First-principles data

NiCrN2 (I-42d) was studied in r2SCAN meta-GGA, where its ρλ product along the least favorable axis equals 23.1 ×10⁻¹⁶ Ω m² and its transport spin polarisation equals 100 %.
Within r2SCAN meta-GGA, VWN (vanadium tungsten nitride) (P4/nmm, #129) is found to have a ρλ product along the least favorable axis of 26.2 ×10⁻¹⁶ Ω m².
Ti$_{5}$C$_{4}$O (R$\bar{3}$m, #166) was studied in r2SCAN meta-GGA, where its ρλ product along the least favorable axis equals 16.0 ×10⁻¹⁶ Ω m².
Y2MgAu2 (P4/mbm) was studied in r2SCAN meta-GGA, where its ρλ product along the least favorable axis equals 15.8 ×10⁻¹⁶ Ω m².
LaFe2B6 (Immm) was studied in r2SCAN meta-GGA, where its ρλ product along the least favorable axis equals 32.9 ×10⁻¹⁶ Ω m².
Within r2SCAN meta-GGA, La$_{3}$NiRu intermetallic (Pmmn, #59) is found to have a ρλ product along the least favorable axis of 34.4 ×10⁻¹⁶ Ω m² and a transport spin polarisation of 21 %.
Y$_{2}$MnAlC (yttrium manganese aluminum carbide) (P4/mmm, #123) was studied in r2SCAN meta-GGA, where its ρλ product along the least favorable axis equals 28.7 ×10⁻¹⁶ Ω m².
Pt$_{6}$Zn$_{3}$Ga intermetallic (P2$_{1}$/m, #11) was studied in r2SCAN meta-GGA, where its ρλ product along the least favorable axis equals 25.0 ×10⁻¹⁶ Ω m².
Within r2SCAN+rVV10, La$_{4}$CSb$_{2}$ (I4/mmm, #139) is found to have a ρλ product along the least favorable axis of 24.1 ×10⁻¹⁶ Ω m².
Within r2SCAN meta-GGA, Sr4Al5 (P63/mmc) is found to have a ρλ product along the least favorable axis of 35.5 ×10⁻¹⁶ Ω m².
Within r2SCAN meta-GGA, Zr5Ga2Sn (I4/mcm) is found to have a ρλ product along the least favorable axis of 29.6 ×10⁻¹⁶ Ω m² and a transport spin polarisation of 50 %.
Within r2SCAN+rVV10, Ba$_{3}$In$_{8}$Bi$_{3}$ intermetallic (Immm, #71) is found to have a ρλ product along the least favorable axis of 52.6 ×10⁻¹⁶ Ω m².
Within r2SCAN meta-GGA, Sr$_{4}$GaAl$_{3}$ intermetallic (Pmm2, #25) is found to have a ρλ product along the least favorable axis of 54.5 ×10⁻¹⁶ Ω m².
La$_{2}$Pd$_{6}$BSb (R$\bar{3}$m, #166) was studied in r2SCAN meta-GGA, where its ρλ product along the least favorable axis equals 40.2 ×10⁻¹⁶ Ω m².
TmPt$_{2}$Si$_{2}$ (thulium platinum silicide) (I4/mmm, #139) was studied in r2SCAN meta-GGA, where its ρλ product along the least favorable axis equals 12.5 ×10⁻¹⁶ Ω m².
SrTcMnP$_{2}$ (strontium technetium manganese phosphide) (I$\bar{4}$m2, #119) was studied in r2SCAN meta-GGA, where its ρλ product along the least favorable axis equals 56.5 ×10⁻¹⁶ Ω m² and its transport spin polarisation equals -12 %.